cyclo[CCCH₂CH₂CH(O)CH]* → CCH₂CH₂CH(O)CHC* on Ru(0001)
functional: rev-vdW-DF2
stretched C–C distance of the dissociating bond in the transition state: 1.90 Å
magnitude of the imaginary frequency at the transition state in the rigid-slab approximation: 352 cm⁻¹
transition-state net Bader charge of the adsorbate: -1.21 e
zero-point energy correction to the forward activation energy: -0.04 eV

CCCC(ads) → 2 C2(ads) on RuAl(100) with Al termination
functional: rev-vdW-DF2
stretched C–C distance of the dissociating bond in the transition state: 1.91 Å
magnitude of the imaginary frequency at the transition state in the rigid-slab approximation: 403 cm⁻¹
transition-state net Bader charge of the adsorbate: -3.70 e
zero-point energy correction to the forward activation energy: -0.04 eV

dissociation step *CHCC → *CHC + *C on the (211) facet of Ir
functional: rev-vdW-DF2
stretched C–C distance of the dissociating bond in the transition state: 2.10 Å
magnitude of the imaginary frequency at the transition state in the rigid-slab approximation: 335 cm⁻¹
transition-state net Bader charge of the adsorbate: -0.78 e
zero-point energy correction to the forward activation energy: -0.04 eV

the reaction CH2C* → CH2* + C* on Si-terminated NbSi2(10-12)
functional: rev-vdW-DF2
stretched C–C distance of the dissociating bond in the transition state: 2.27 Å
magnitude of the imaginary frequency at the transition state in the rigid-slab approximation: 115 cm⁻¹
transition-state net Bader charge of the adsorbate: -2.36 e
zero-point energy correction to the forward activation energy: -0.07 eV

breakdown of CH₂C(O)CHCCHC already adsorbed on rhodium (111) into CCHCCHCO* and CH₂*
functional: rev-vdW-DF2
stretched C–C distance of the dissociating bond in the transition state: 1.86 Å
magnitude of the imaginary frequency at the transition state in the rigid-slab approximation: 389 cm⁻¹
transition-state net Bader charge of the adsorbate: -0.83 e
zero-point energy correction to the forward activation energy: -0.10 eV

the reaction CHCHCHCHCH* → CHCHCH* + C2H2* on Si-terminated CoSi2(111)
functional: rev-vdW-DF2
stretched C–C distance of the dissociating bond in the transition state: 2.08 Å
magnitude of the imaginary frequency at the transition state in the rigid-slab approximation: 261 cm⁻¹
transition-state net Bader charge of the adsorbate: -2.35 e
zero-point energy correction to the forward activation energy: -0.08 eV

CCHCHCHC* → CHCHCHC* + C* on Si-terminated Mo₃Si(110)
functional: rev-vdW-DF2
remark: the barrier may be too low, as DFT didn't follow the whole path
stretched C–C distance of the dissociating bond in the transition state: 2.40 Å
magnitude of the imaginary frequency at the transition state in the rigid-slab approximation: 159 cm⁻¹
transition-state net Bader charge of the adsorbate: -2.95 e
zero-point energy correction to the forward activation energy: -0.08 eV

reaction CCHC* → CHC* + C* on Si-terminated HfSi(210) (axes b < c < a)
functional: rev-vdW-DF2
stretched C–C distance of the dissociating bond in the transition state: 2.54 Å
magnitude of the imaginary frequency at the transition state in the rigid-slab approximation: 146 cm⁻¹
transition-state net Bader charge of the adsorbate: -3.01 e
zero-point energy correction to the forward activation energy: -0.08 eV

breakdown of CH₂CO already adsorbed on molybdenum (111) into CH₂* and CO*
functional: rev-vdW-DF2
stretched C–C distance of the dissociating bond in the transition state: 1.93 Å
magnitude of the imaginary frequency at the transition state in the rigid-slab approximation: 289 cm⁻¹
transition-state net Bader charge of the adsorbate: -1.49 e
zero-point energy correction to the forward activation energy: -0.10 eV

the reaction CCC* → C2* + C* on Si-terminated MnP-type RhSi(011) (axes b < a < c)
functional: rev-vdW-DF2
stretched C–C distance of the dissociating bond in the transition state: 2.33 Å
magnitude of the imaginary frequency at the transition state in the rigid-slab approximation: 225 cm⁻¹
transition-state net Bader charge of the adsorbate: -1.98 e
zero-point energy correction to the forward activation energy: -0.07 eV

reaction CH2CH* → CH2* + CH* on Si/Ti-terminated C54-TiSi2(131) (axes a < b < c)
functional: rev-vdW-DF2
stretched C–C distance of the dissociating bond in the transition state: 2.02 Å
magnitude of the imaginary frequency at the transition state in the rigid-slab approximation: 427 cm⁻¹
transition-state net Bader charge of the adsorbate: -2.00 e
zero-point energy correction to the forward activation energy: -0.07 eV

the reaction CH2C(C)CH2* → CH2CC* + CH2* on N-terminated ε-TaN(10-11)
functional: rev-vdW-DF2
stretched C–C distance of the dissociating bond in the transition state: 2.35 Å
magnitude of the imaginary frequency at the transition state in the rigid-slab approximation: 242 cm⁻¹
transition-state net Bader charge of the adsorbate: -1.74 e
zero-point energy correction to the forward activation energy: -0.11 eV